Computed values

Ba3Ir2Ga [#194]; r²SCAN; magnetic moment: 0.00 μB per atom
LaCuO3 [R-3c]; r²SCAN; enthalpy of formation: -2.27 eV/atom
GdYAl2O6 [#31]; r²SCAN (remark: the magnetic order is undecided); magnetic moment: 0.70 μB per atom
Na4Li2SnO5 [#107]; r2SCAN+rVV10; cell volume per atom: 11.3 Å³ per atom